We ran r2SCAN with HSE06 band edges on a C dopant on a P site in RuSi4P4 (P1) (at (0.77, 0.64, 0.56) on Wyckoff site 1a, growth optimized to form this defect) and found that its defect formation energy E^f for a mid-gap Fermi level is 1.35 eV.